{"compound": "rhombohedral Pb3 Si3 Sn2", "space_group": "R3m, no. 160", "method": "SCAN", "cell volume per atom [Å^3/atom]": 31}
{"compound": "rhombohedral Nb1 P1 Sc1 Te2", "space_group": "R3m, no. 160", "method": "PET-OMat-S (machine-learned potential)", "remark": "doubtful: it includes the strain energy of another functional's geometry", "enthalpy of formation [eV/atom]": -0.9}